We ran r²SCAN on AgCuF4 (C2/c) and found that its distance to the next valence band is 0.00 eV.
When In2CdGeAs4 (I-42m) is calculated with r2SCAN+rVV10, the field gradient Vzz (Ge) is 0.024 ×10²¹ V/m², the field gradient's asymmetry (Ge) is 0.00, the quadrupole coupling size (Ge) is 0.114 MHz, the highest NQR line (Ge) is 0.019 MHz, the field gradient Vzz (As) is 12.5 ×10²¹ V/m² and the field gradient's asymmetry (As) is 0.56.
We ran r²SCAN on Co2SrGeAs (I4mm) and found that its quadrupole coupling size (Co) is 29.1 MHz, its highest NQR line (Co) is 6.12 MHz, its field gradient Vzz (Ge) is 11.2 ×10²¹ V/m², its field gradient's asymmetry (Ge) is 0.13, its quadrupole coupling size (Ge) is 53.0 MHz and its highest NQR line (Ge) is 8.83 MHz.
We ran r²SCAN on LaMg6Ge2 (P4/mmm) and found that its electrons per atom (filled shells, Ge 4p) is 3.6 and its band centre from the Fermi level (filled shells, Ge 4p) is -2.74 eV.
We ran r²SCAN on GaZnTm (P63/mmc) and found that its width of hyperbolic range is 0.08 eV and its mean interband ε2 from 800 to 2500 nm is 37.
When Cr3(PO4)2 (chromium(II) orthophosphate) (P-1) is calculated with HSE, the calculated band gap is 4.34 eV.
When MnRb2Br2Cl2 (Immm) is calculated with HSE, the sizes of the largest moments within atomic spheres (Mn) is 4.45 μB.
When CoAgS2 (R-3m) is calculated with r²SCAN, the mean Bader charge (Ag) is 0.30 e, the mean Bader charge (Co) is 0.82 e and the mean Bader charge (S) is -0.56 e.